Computed values

With DFT-r2SCAN, we obtain for CuAu₄Ge (C2/m) an interband ε2 (3 eV) of 9.8 and an interband ε2 (5 eV) of 5.6. With DFT-r2SCAN, we obtain for FeNi2Zn (I4/mmm) an interband ε2 (0.5 eV) of 39, an interband ε2 (0.75 eV) of 26, an interband ε2 (1 eV) of 20, an interband ε2 (1.25 eV) of 18, an interband ε2 (1.5 eV) of 19 and an interband ε2 (2 eV) of 28. With DFT-r2SCAN, we obtain for Nb₂RuPd (P4/mmm) an interband ε2 (0.5 eV) of 65, an interband ε2 (0.75 eV) of 64, an interband ε2 (1 eV) of 54, an interband ε2 (1.25 eV) of 42, an interband ε2 (1.5 eV) of 39 and an interband ε2 (2 eV) of 36. With DFT-r2SCAN, we obtain for ZrNb₂Si₂ (P4/mbm) an interband ε2 (0.5 eV) of 49, an interband ε2 (0.75 eV) of 46, an interband ε2 (1 eV) of 39, an interband ε2 (1.25 eV) of 37, an interband ε2 (1.5 eV) of 28 and an interband ε2 (2 eV) of 22. Calculations on Sr₂ZrPt₄Ga₃ (P4̄m2) with DFT-r2SCAN yield an interband ε2 (3 eV) of 9.2 and an interband ε2 (5 eV) of 6.9. Calculations on Cu2AlTeSe2 (Cmc21) with DFT-r2SCAN yield an interband ε2 (0.5 eV) of 30, an interband ε2 (0.75 eV) of 13, an interband ε2 (1 eV) of 5.4, an interband ε2 (1.25 eV) of 4.4, an interband ε2 (1.5 eV) of 1.2 and an interband ε2 (2 eV) of 0.84. Calculations on La₃Rh₂Ge₃ (Cmcm) with DFT-r2SCAN yield an interband ε2 (0.5 eV) of 62, an interband ε2 (0.75 eV) of 42, an interband ε2 (1 eV) of 33, an interband ε2 (1.25 eV) of 21, an interband ε2 (1.5 eV) of 17 and an interband ε2 (2 eV) of 16. Calculations on CaRh₆SbAs₃ (P6̄m2) with DFT-r2SCAN yield an interband ε2 (0.5 eV) of 49, an interband ε2 (0.75 eV) of 39, an interband ε2 (1 eV) of 27, an interband ε2 (1.25 eV) of 24, an interband ε2 (1.5 eV) of 22 and an interband ε2 (2 eV) of 20. With DFT-r2SCAN, we obtain for Pd₂Ag₆Au (P4₂/mnm) an interband ε2 (3 eV) of 7.3 and an interband ε2 (5 eV) of 4.1. With r2SCAN+rVV10, we obtain for La₆As₃P₂Te (C2/m) an interband ε2 (3 eV) of 7.8 and an interband ε2 (5 eV) of 7.8. Calculations on Zr₃Mo (Imm2) with DFT-r2SCAN yield an interband ε2 (0.5 eV) of 105, an interband ε2 (0.75 eV) of 61, an interband ε2 (1 eV) of 45, an interband ε2 (1.25 eV) of 34, an interband ε2 (1.5 eV) of 26 and an interband ε2 (2 eV) of 20. Calculations on Th2Pd2In (P4/mbm) with DFT-r2SCAN yield an interband ε2 (3 eV) of 12 and an interband ε2 (5 eV) of 9.8. Calculations on TiCr₂B₄ (Immm) with DFT-r2SCAN yield an interband ε2 (0.5 eV) of 77, an interband ε2 (0.75 eV) of 46, an interband ε2 (1 eV) of 40, an interband ε2 (1.25 eV) of 34, an interband ε2 (1.5 eV) of 29 and an interband ε2 (2 eV) of 21. With DFT-r2SCAN, we obtain for Mg₈IrGe₂ (C2/m) an interband ε2 (3 eV) of 19 and an interband ε2 (5 eV) of 4.8. Calculations on ZrIn₂ (Cmmm) with DFT-r2SCAN yield an interband ε2 (3 eV) of 18 and an interband ε2 (5 eV) of 11. With DFT-r2SCAN, we obtain for Zr₆AuSb₂ (P6̄2m) an interband ε2 (0.5 eV) of 44, an interband ε2 (0.75 eV) of 34, an interband ε2 (1 eV) of 32, an interband ε2 (1.25 eV) of 32, an interband ε2 (1.5 eV) of 31 and an interband ε2 (2 eV) of 21.